Compound & Symmetry & System & Theory & Remark & Result \\
\hline
1T-PtSSe & - & ultrathin sheet, 1 layer & PBE+D3(BJ) & - & E_f -0.3 eV per atom \\
MoSSe & - & ultrathin sheet & SevenNet-l3i5 (machine-learned potential) & doubtful: the cell and its end members may not have kept one structure & ΔE_mix vs. isostructural 2D MoS2 and 2D MoSe2 11.50 meV per atom \\
Mo3S2SeTe3 & - & ultrathin sheet & r2SCAN & doubtful & ionization potential (IP) 5.6 eV \\
rocksalt CsF & - & - & GLLB-SC & - & calculated Eg (direct) 10.60 eV \\
monoclinic ordered Hf0.5Ti0.5O2 & P2/c, no. 13 & (001) slab, 7.6 Å film & WC & doubtful: it includes the strain energy of another functional's geometry & surface energy 1.2 J/m² \\
TaMo & Pm-3m & - & LDA & - & alloy formation energy referenced to the Im-3m phases of molybdenum and tantalum -193.8 meV per atom \\
orthorhombic ordered Mg0.8Zn0.2O & Immm, no. 71 & - & SevenNet-0 (machine-learned potential) & - & V/N 10 Å³/atom \\
half-Heusler LiPZn & - & (110) slab, 10.2 Å film & PBE+D3(BJ) & - & ionization potential (IP) 4.1 eV \\
monoclinic ordered Sn0.5Ge0.5Se2 & P2/m, no. 10 & Sb_Se center (next to 2 Ge and 1 Sn), 1 in 16 & r²SCAN+D3(BJ) & - & energy of substitution 1.0 eV \\
orthorhombic Al2GaPtRu2 & Cmmm, no. 65 & (100) slab, 4.2 Å film & r²SCAN+rVV10+SOC & - & work function Φ 4.9 eV \\
monoclinic As2GaIn3P2 & Pm, no. 6 & neutral P_i center, 32-atom cell & HSE06 & - & total spin moment ms of the cell 1 μ_B; highest spin moment of any atom 0.179 μ_B \\
hexagonal N6NbTa5 & P-62m, no. 189 & - & PBEsol & - & near-Fermi-level density of states (DOS, window half-width ≈ 0.4 eV) 0.110 states/eV per atom; GH 194.9 GPa; E_Hill 489.0 GPa; C11 558.7 GPa; C12 229.1 GPa; C13 176.5 GPa \\